LiAgSiS3 in C2221
functional: DD-r²SCANH with spin-orbit coupling
calculated band gap: 3.90 eV

Ti6MnCu4Cd2 in I4/mmm, (001) surface
functional: r2SCAN
E_ad of H using r²SCAN: -0.85 eV

Ce2Hf5N9 in C2/m
functional: r2SCAN
formation enthalpy: -1.89 eV atom⁻¹

MgSc2ZrO6 in Ibca
functional: r2SCAN
density: 4.21 g cm⁻³
atomization energy per atom: 6.86 eV atom⁻¹